Computed values

NbIrZn (space group P-62m), Ga substituting for Zn, 1 in 9; DFT-LDA (remark: doubtful: it includes the strain energy of another functional's geometry); energy of substitution: -0.68 eV
IrYO<sub>5</sub> (space group C2/c, no. 15), point defect F<sub>O</sub> (site 1 of 3), 1 out of 20; DFT (PBEsol); energy of substitution: -1.38 eV
PbSe2 (space group I4/mcm), As substituting for Se, 1 in 16; DFT-LDA (remark: doubtful); energy of substitution: 0.55 eV
Zn2SiO4 (space group I-42d), As substituting for Zn, 1 in 8; SOGGA (remark: doubtful: it includes the strain energy of another functional's geometry); energy of substitution: 3.69 eV
Pt<sub>2</sub>S<sub>3</sub> (space group C2/m, no. 12), point defect B<sub>S</sub> (site 3 of 3), 1 out of 18; r²SCAN+D3(BJ); energy of substitution: 1.15 eV
Y<sub>5</sub>Ge<sub>3</sub> (space group Fmmm, no. 69), point defect In<sub>Ge</sub> (9-fold site), 1 out of 12; PET-OMat-S (machine-learned potential); energy of substitution: 1.28 eV
stannite HgCu<sub>2</sub>SiTe<sub>4</sub>, point defect Sn<sub>Cu</sub>, 1 out of 8; MACE-MPA-0 (machine-learned potential); energy of substitution: 0.99 eV
InZnHf<sub>4</sub>C<sub>2</sub> (space group P-6m2, no. 187), point defect Cd<sub>In</sub>, 1 out of 4; DFT (r2SCAN); energy of substitution: 0.76 eV
In<sub>3</sub>S<sub>4</sub> (space group P-1, no. 2), point defect P<sub>S</sub> (5-fold site), 1 out of 20; r²SCAN+SOC (remark: doubtful: it includes the strain energy of another functional's geometry); energy of substitution: 0.71 eV
Cu3Au-type Ni<sub>3</sub>Mn, point defect Si<sub>Ni</sub>, 1 out of 24; DFT (PBEsol) (remark: doubtful); energy of substitution: -1.61 eV
Ti<sub>3</sub>Si (space group Cmcm, no. 63), point defect Al<sub>Si</sub>, 1 out of 8; OFR2 (remark: doubtful: it includes the strain energy of another functional's geometry); energy of substitution: 0.76 eV
TaW3MoN5 (space group P3m1), O substituting for N (site 1 of 5), 1 in 20; DFT (r2SCAN); energy of substitution: -0.14 eV
Ge<sub>2</sub>SiC (space group Pm, no. 6), point defect Ga<sub>Si</sub> (next to 3 C), 1 out of 6; DFT (PBEsol); energy of substitution: -0.06 eV
Pt5Ni3Ge7Si (space group Pm), As substituting for Ge (site 7 of 7), 1 in 21; r²SCAN+rVV10; energy of substitution: 0.33 eV
Al<sub>2</sub>GaHf (space group I4/mmm, no. 139), point defect Cd<sub>Al</sub>, 1 out of 18; DFT (PBEsol); energy of substitution: 0.89 eV
In<sub>2</sub>Se<sub>5</sub> (space group P1, no. 1), point defect S<sub>Se</sub> (site 4 of 5), 1 out of 20; PET-OMAD-S+D3(BJ) (machine-learned potential); energy of substitution: -0.17 eV
Ru<sub>7</sub>Ba<sub>2</sub>O<sub>18</sub> (space group P-1, no. 2), point defect Au<sub>Ru</sub> (site 4 of 4), 1 out of 7; DFT (PBEsol) (remark: doubtful); energy of substitution: 3.46 eV
rock-salt TiC (space group Fm-3m, no. 225), point defect Si<sub>C</sub>, 1 out of 27; MS0 (remark: doubtful: it includes the strain energy of another functional's geometry); energy of substitution: 3.56 eV
Mg5ZnO6 (space group R32), In substituting for Zn, 1 in 4; DFT (r2SCAN); energy of substitution: 2.18 eV
Ga3Al5N7P (space group P3m1), Cd substituting for Al (site 1 of 5), 1 in 15; DFT (r2SCAN) (remark: doubtful); energy of substitution: 3.69 eV
ordered In<sub>0.2</sub>Ga<sub>0.8</sub>As<sub>0.4</sub>Sb<sub>0.6</sub> (space group Cm, no. 8), point defect Se<sub>Sb</sub> (next to 4 Ga), 1 out of 9; DFT-LDA (remark: doubtful: it includes the strain energy of another functional's geometry); energy of substitution: -0.12 eV
FeSi-type RuGe, point defect Sn<sub>Ru</sub>, 1 out of 16; DFT-LDA (remark: doubtful: it includes the strain energy of another functional's geometry); energy of substitution: 2.26 eV
Ga<sub>6</sub>PAs<sub>5</sub> (space group Pm, no. 6), point defect Te<sub>As</sub> (site 3 of 5), 1 out of 10; DFT (r2SCAN) (remark: doubtful); energy of substitution: 1.20 eV
MoW<sub>2</sub>Se<sub>2</sub>Te<sub>4</sub> (space group P-6m2, no. 187), point defect Nb<sub>Mo</sub>, 1 out of 4; r²SCAN+rVV10; energy of substitution: -1.13 eV
tetragonal spinel V<sub>2</sub>ZnO<sub>4</sub>, point defect Cr<sub>V</sub>, 1 out of 8; WC (remark: doubtful: it includes the strain energy of another functional's geometry); energy of substitution: 0.89 eV
orthorhombic AgCNS (space group Pnnm, no. 58), point defect Ge<sub>S</sub>, 1 out of 8; DFT-LDA (remark: doubtful: it includes the strain energy of another functional's geometry); energy of substitution: 1.94 eV
TiAu2Cu (space group P4/mmm), Pt substituting for Au, 1 in 16; PET-OMat-S (machine-learned potential) (remark: doubtful: the cells may differ in a second way, such as a distortion that only some of them made, so their differences needn't come from the stated change); energy of substitution: -0.64 eV
Ag<sub>4</sub>Mg<sub>7</sub>Ca<sub>3</sub> (space group C2/m, no. 12), point defect Al<sub>Mg</sub> (site 2 of 4), 1 out of 21; DFT (PBEsol); energy of substitution: -0.05 eV
Ca2Pt3PdGe4 (space group C222), Bi substituting for Ge (site 2 of 3), 1 in 12; DFT (PBEsol); energy of substitution: 1.21 eV
Pt<sub>3</sub>Mg<sub>4</sub> (space group R-3m, no. 166), point defect Ni<sub>Pt</sub> (14-fold site), 1 out of 12; hybrid DFT (HSE06); energy of substitution: 1.52 eV
InSb (space group P3m1, no. 156), point defect Ge<sub>Sb</sub>, 1 out of 18; hybrid DFT (HSE06) (remark: doubtful); energy of substitution: 1.11 eV
ScLaP (space group I4/mmm, no. 139), point defect Lu<sub>Sc</sub>, 1 out of 10; optB88-vdW (remark: doubtful: it includes the strain energy of another functional's geometry); energy of substitution: 0.30 eV